1. Ta2O5(010) slab (Cmmm, #65), 13.0 Å film: r2SCAN electron affinity (EA) 4.49 eV; vs lab value: Ta2O5 (phase not stated): electron affinity 3.3 eV
2. Zr6CN3 (R3, #146), point defect O_{N} (site 3 of 3), 1 in 12: PBE ΔE_sub -1.98 eV